We ran LDA on K2LiAgSe2 (P-4m2) and found that its volume is 23.2 Å3/atom.
When Ni3Ag3Al2 (Pmm2) is calculated with MACE-MPA-0 (machine-learned potential), the volume is 14.3 Å3/atom.
We ran PBEsol on Co3Ni5 (Cmmm) and found that its volume is 10.4 Å3/atom.
When AsBaGe (P-6m2) is calculated with LDA, the volume is 27.1 Å3/atom.